{"compound": "Ni-In compound NiIn₄", "space_group": "Cmce, orthorhombic", "method": "r2SCAN+rVV10", "V/N [Å^3/atom]": 22.2}
{"compound": "indium titanium oxide In₂TiO₂", "space_group": "C2/m, monoclinic", "method": "r²SCAN", "shear modulus μ [GPa]": 20, "E-modulus [GPa]": 53}
{"compound": "beryllium phosphate", "space_group": "Fdd2, orthorhombic", "system": "interstitial gold (Auᵢ)", "method": "r2SCAN, against HSE06's band edges", "donor energy level below the bottom of the conduction band [eV]": 3.37, "acceptor level above the VBM [eV]": 5.03, "energy separation between the deepest defect level and the nearest band edge [eV]": 3.37}
{"compound": "VF4", "space_group": "P21/c", "system": "(100) surface", "method": "HSE06, as a correction to r2SCAN+rVV10", "IP (HSE06) [eV]": 10.44, "EA (HSE06, most stable surface) [eV]": 6.42}
{"compound": "SrLu2HfS6", "space_group": "C2/m", "method": "r2SCAN+rVV10", "ΔEf [eV atom⁻¹]": -2.18}
{"compound": "Co-Ir-Zn-Ga compound Co₃Ir₂Zn₂Ga₄", "space_group": "P-3m1, trigonal", "method": "PBEsol", "total magnetic moment per atom [μB per atom]": 0.00}
{"compound": "calcium actinium germanide CaAcGe₃", "space_group": "Cmcm, orthorhombic", "system": "(131) surface plane", "method": "r²SCAN", "surface energy γ [J m-2]": 0.69}
{"compound": "LiB₇As₂P₆", "space_group": "P-42m, tetragonal", "method": "PBEsol", "total magnetic moment per atom [μB per atom]": 0.00}
{"compound": "Na-Cd compound Na₂Cd", "space_group": "P6₃/mmc, hexagonal", "system": "(20-23) surface plane", "method": "r2SCAN+rVV10", "surface energy γ [J m-2]": 0.23}
{"compound": "Lu6Sc5AlO18", "space_group": "Cm", "system": "(001) surface", "method": "r²SCAN", "surface energy γ [J m-2]": 1.36}
{"compound": "lithium silver selenide LiAg₃Se₂", "space_group": "Pn-3m, cubic", "method": "r2SCAN+rVV10", "V/N [Å^3/atom]": 20.7}
{"compound": "AgMgBeAlTe₄", "space_group": "P3m1, trigonal", "method": "HSE06 with spin-orbit coupling where it matters, at 300 K", "density of states effective mass of holes calculated with the HSE06 hybrid functional [m₀]": 0.75}
{"compound": "orthorhombic praseodymium gallate", "system": "ion: O, by: vacancy, directions: 1", "method": "a search for hops corrected in HSE06 (with a learned potential, which alone relaxed some or all structures)", "remark": "here with no correction for the supercell's size", "O vacancy migration barrier along the lowest-energy path (HSE06) [eV]": 0.35}
{"compound": "Ir-Pt-Be-Ga compound Ir₇PtBe₂Ga₆", "space_group": "P4mm, tetragonal", "system": "(100) surface plane", "method": "r²SCAN", "surface energy γ [J m-2]": 1.52}
{"compound": "rhodium iridium sulfide RhIr₂S₄", "space_group": "C2/m, monoclinic", "method": "r²SCAN", "V/N [Å^3/atom]": 16.1}
{"compound": "Cr2Si", "space_group": "Fddd", "method": "revTPSS", "theoretical band gap [eV]": 0.00}
{"compound": "Ag₇(SeO₄)₄", "space_group": "Pm, monoclinic", "method": "r²SCAN", "remark": "the magnetic order is undecided", "total magnetic moment per atom [μB per atom]": 0.04}
{"compound": "schuetteite (basic mercuric sulfate)", "space_group": "P3₁, trigonal", "method": "r2SCAN+rVV10", "ΔEf [eV atom⁻¹]": -0.94, "expt.": "Hg3O2(SO4) (schuetteite, P3121): formation enthalpy = -932.4 kJ/mol (298.15 K)"}
{"compound": "Ti₃TaO₃N(20-21) slab", "space_group": "P-62m, hexagonal", "method": "r²SCAN", "surface energy γ [J m-2]": 1.97}
{"compound": "Na₃Dy₄Cu₂₄PdO₃₂", "space_group": "Cm, monoclinic", "method": "r2SCAN+U", "remark": "4f moments left out", "total magnetic moment per atom [μB per atom]": 0.02}
{"compound": "ZnIn(PO₄)(SO₄)", "space_group": "I-4m2, tetragonal", "method": "r²SCAN", "total magnetic moment per atom [μB per atom]": 0.00}
{"compound": "KGa₂AsS₂", "space_group": "P-4m2, tetragonal", "method": "r2SCAN+rVV10", "ΔEf [eV atom⁻¹]": -0.90}
{"compound": "BaSrRhTaO₆", "space_group": "F-43m, cubic", "method": "r²SCAN", "V/N [Å^3/atom]": 12.9}
{"compound": "Zn₃Ga₆SnGe₂As₃P₉", "space_group": "Cm, monoclinic", "method": "PBEsol", "shear modulus μ [GPa]": 47, "E-modulus [GPa]": 118}